marcasite-type MnSb2 in Pnnm, no. 58 / GGA-PBEsol / net spin moment 0.0 μ_B/atom
Ti2Mn3Ge in P63/mmc / r²SCAN (remark: the magnetic order is undecided) / net spin moment 0.2 μ_B/atom
monoclinic AgNbO3 in C2/m, no. 12 / r²SCAN / net spin moment 0.0 μ_B/atom
monoclinic AgSc2O2(PO4) in P2_1/c, no. 14 / r2SCAN+rVV10 / net spin moment 0.0 μ_B/atom
cubic Co23Ni3 in P-43m, no. 215 / r²SCAN / net spin moment 1.7 μ_B/atom
spinel MgAl2S4 / r²SCAN / net spin moment 0.0 μ_B/atom
triclinic W2MoO7 in P-1, no. 2 / r2SCAN+U+rVV10 (remark: the magnetic order is undecided) / net spin moment 0.0 μ_B/atom
monoclinic Sc2SnSe5 in P2/c, no. 13 / r2SCAN+rVV10 / net spin moment 0.0 μ_B/atom